Q: What does PBE+D2 give for the rhombohedral intermetallic RhCo (112̄0) surface (No. 166) (7.8-Å-thick slab)?
A: The average DOS within approximately ±0.2 eV of the Fermi level is 1.426 states/eV per atom, the spin polarization ratio near the Fermi energy is -24.76 % and the largest local spin magnetic moment μ_spin is 2.008 μ_B.